Simulation summary

[the study of a defect (r²SCAN, against HSE06's band edges)] tetragonal O₅Ta₂ (#82), Zr_{Ta} defect: dopant defect formation energy with E_F at the centre of the gap = 0.78 eV
[the study of a defect (r²SCAN, against HSE06's band edges)] monoclinic SrB₅C₂N₂H₃ (#8), Be_{B} defect: dopant defect formation energy with E_F at the centre of the gap = 0.99 eV